First-principles data

| formula | system | method | remark | result |
|---|---|---|---|---|
| amorphous Al2O3 between TiN(001) electrodes with 5.2 more O per nm² | added Si atom (bonded to 5 O at 1.71 to 1.84 Å; 2.2 Å into the amorphous Al2O3 from the electrode's outer plane) at Si on Al's site (2.2 Å into the amorphous Al2O3 from the electrode's outer plane) in a stack | PBEsol ΔSCF on r2SCAN geometries | atoms' shifts narrowly missed their lab check; one small model of the interface; the stack has a lower, rebuilt form; the oxide's binding energies are probably too high | Fermi-level-referenced Si 2p binding energy (calibrated with one measured line) 102.58 eV |
| amorphous SiO₂ on a rutile SnO₂(101) substrate | mean line of the regular Si atoms inside the amorphous SiO2 in a stack | PBEsol ΔSCF on HSE06 geometries | one small model of the interface | core-level Si 2p binding energy (from the valence band maximum of rutile SnO2, calibrated to one measured line) 100.69 eV |
| W(110)/a-SiO₂/W(110) stack with 1.8 extra O atoms per nm² | Si atom (bonded to 3 O at 1.65 to 1.70 Å and 2 W at 2.61 to 3.08 Å; 1.1 Å from the defect's centre; 2.4 Å into the amorphous SiO2 from the electrode's outer plane) at an O vacancy (1.7 Å into the amorphous SiO2 from the electrode's outer plane) in a stack | r2SCAN ΔSCF | atoms' shifts narrowly missed their lab check; one small model of the interface; the stack has a lower, rebuilt form; the oxide's binding energies are probably too high | Fermi-level-referenced Si 2p binding energy (calibrated with one measured line) 101.84 eV |
| W(110)/a-Al₂O₃/W(110) stack with 6.2 extra O atoms per nm² | added Si atom (bonded to 4 O at 1.60 to 1.66 Å; 3.1 Å into the amorphous Al2O3 from the electrode's outer plane) at Si on Al's site (3.1 Å into the amorphous Al2O3 from the electrode's outer plane) in a stack | r2SCAN ΔSCF | atoms' shifts narrowly missed their lab check; one small model of the interface; the stack has a lower, rebuilt form; includes a wider rearrangement of the stack; the oxide's binding energies are probably too high | Fermi-level-referenced Si 2p binding energy (calibrated with one measured line) 103.46 eV |